| compound | symmetry | theory | remark | formation energy from the elements [eV atom⁻¹] |
|---|---|---|---|---|
| hexagonal SbTaP2Cl2 | P-6m2 | PET-OMat-S (machine-learned potential) | doubtful: it includes the strain energy of another functional's geometry | -0.4 |